Calculated properties

## C4N5S3 (space group P-1, no. 2), at 4.5 GPa
MS-PBEl results
DOS within ~0.4 eV of E_F: 0.145 states/eV per atom

## Hf3VS2Se6 (space group P3m1)
DFT-LDA results
DOS within ~0.4 eV of E_F: 0.325 states/eV per atom
spin polarization near E_F: 60.64 %
maximum local spin moment: 1.197 Bohr magnetons

## SrCoAlO6 (space group P-31c, no. 163)
r2SCAN meta-GGA results
remark: doubtful: two programs disagree under PBEsol
DOS within ~0.4 eV of E_F: 0.504 states/eV per atom
spin polarization near E_F: -99.77 %
maximum local spin moment: 1.402 Bohr magnetons

## BaMg6Cu2Au2 (space group Amm2, no. 38), on the lattice of BaMg6Ag2Au2
DFT (PBEsol) results
DOS within ~0.4 eV of E_F: 0.536 states/eV per atom

## CaLaPt2Ni6B2 (space group P6/mmm), +2% biaxial strain in the (0001) plane, other dimensions held
DFT (PBEsol) results
DOS within ~0.4 eV of E_F: 0.488 states/eV per atom
E_strained − E_unstrained: 12.12 meV/atom
mean in-plane stress σ_∥ (positive = tensile): 7.047 GPa

## Co5RuAl6 (space group Cmmm)
r2SCAN meta-GGA results
DOS within ~0.4 eV of E_F: 0.275 states/eV per atom
Voigt–Reuss–Hill shear modulus: 142.0 GPa
Hill Young's modulus E_H: 345.0 GPa
Hill-averaged Poisson ratio: 0.215
speed of sound (longitudinal, polycrystalline): 7.678 km s⁻¹
speed of sound (shear waves, polycrystal): 4.626 km s⁻¹

## ScCu4Sb2 (space group P42/mnm, no. 136)
MGGAC results
DOS within ~0.4 eV of E_F: 0.341 states/eV per atom

## Ti3Nb2V2N7 (space group R3m, no. 160)
DFT (PBEsol) results
DOS within ~0.4 eV of E_F: 0.568 states/eV per atom